Computed values

Y6NbO12 (No. 148) by DFT-HSE06 → volume per atom 13.4 Å^3/atom
ordered Ba0.5Sr0.5NbO3 (No. 225) by DFT-HSE06 → density of states N(E) averaged over approximately EF ± 0.4 eV 0.209 states/eV per atom, Voigt–Reuss–Hill shear modulus 96.16 GPa, polycrystalline Young's modulus (Hill) 247.4 GPa, maximum zone-centre phonon frequency ω_max of the modelled cell 725.6 1/cm, Poisson's ratio (Voigt–Reuss–Hill average) 0.286, longitudinal wave speed cL in a polycrystal 7.125 km/s